First-principles data

Task: estimate the DFT (PBEsol) result for Mn3FeZn2Al2 (space group No. 69).
Answer: bulk modulus K 141 GPa

Task: estimate the r2SCAN meta-GGA result for a neutral fluorine vacancy in Cs2TeO2F4 (space group No. 12) (36-atom host supercell).
Answer: net spin magnetic moment per cell 1 μB and maximum spin magnetic moment on a single atom 0.307 μB

Task: estimate the HSE12 result for a (11-20) film of CuIrS2 (about 14 Å thick (on the ordered crystal's own axes), with Ti for the outermost Ir) (remark: doubtful: this k-mesh is coarse for a metal).
Answer: work function Φ 4.32 eV

Q: What does MACE-MPA-0 (machine-learned potential) give for CdHgZn6Se8 (space group P-42m)?
A: The ΔH_f is -0.64 eV atom⁻¹.

Q: What does SOGGA give for the (110) surface of BaY4In5 (space group No. 123) (10.7-Å-thick slab)?
A: The DOS within ~0.2 eV of E_F is 0.763 states/eV per atom.

Task: estimate the r²SCAN+D3(BJ) result for a sheet of Na2ZrCl6 (space group No. 148) (4 layers thick).
Answer: cleavage energy 0.19 J m⁻²

Task: estimate the r2SCAN meta-GGA result for the (100) surface of KSnBr3 (space group Cmcm) (8.6 Å film) (remark: doubtful: it includes the strain energy of another functional's geometry).
Answer: surface energy σ 0.17 J m⁻²

Q: What does HSE06 hybrid DFT give for neutral interstitial hydrogen in Au8In (space group No. 12) (27-atom supercell, In-rich conditions) (remark: doubtful: it includes the strain energy of another functional's geometry)?
A: The energy of formation is 1.08 eV.

Task: estimate the r²SCAN+rVV10 result for Zn substituting for Cu (site 2 of 2) in CuBiO2 (space group P-1) (1 in 6).
Answer: substitution energy E_sub 0.40 eV

Task: estimate the SevenNet-l3i5 (machine-learned potential) result for a molybdenum substitutional on scandium (site 1 of 2) in Sc2S3 (space group No. 70) (substituted fraction x = 1/16).
Answer: substitution energy E_sub 3.72 eV

Task: estimate the HSE06 hybrid DFT result for Cs2Ti2Te3Se (space group No. 1).
Answer: G_VRH 5.36 GPa, Young's modulus (Voigt–Reuss–Hill average) 13.86 GPa, maximum spin magnetic moment on a single atom 0.933 μB, ΔE_mix vs. C2/c CsTiTe2 and C2/c CsTiSe2 2.596 meV atom⁻¹, Poisson's ratio (Voigt–Reuss–Hill average) 0.294 and speed of sound (longitudinal, polycrystalline) 2.121 km s⁻¹

Q: What does r2SCAN meta-GGA give for MgScTi4Ni6 (space group No. 139)?
A: The DOS within ~0.4 eV of E_F is 0.920 states/eV per atom and the ΔE_mix vs. P4/mmm ScTi2Ni3 and P4/mmm MgTi2Ni3 is -3.979 meV atom⁻¹.

Task: estimate the r²SCAN+D3(BJ)-ATM result for a sheet of In8Te2Se3S3 (space group No. 8) (1 ML).
Answer: theoretical direct band gap 1.625 eV

Q: What does DFT (PBEsol) give for the (010) surface of RuNi5 (space group No. 59) (15.0-Å-thick slab)?
A: The magnetic moment per atom is 0.26 μB per atom.

Q: What does vdW-DF2 give for the (110) surface of TiNb (space group No. 139) (8.2-Å-thick slab)?
A: The DOS within ~0.2 eV of E_F is 1.486 states/eV per atom.

Task: estimate the SevenNet-0 (machine-learned potential) result for HfTiSiGeO8 (space group No. 44).
Answer: mean atomic volume 10.3 Å³/atom